DFT results

According to PBEsol, PtCuAl5 in Cm has an average volume per atom of 15 Å3/atom.
At the PBEsol level, SnSi11 in C222 (+1.5% equibiaxial strain in (001), other strain components zero) shows a N(E) within ~0.4 eV of E_F of 0.370 states/eV per atom and a direction-averaged in-plane stress σ_ip (positive for tension) of 3.625 GPa.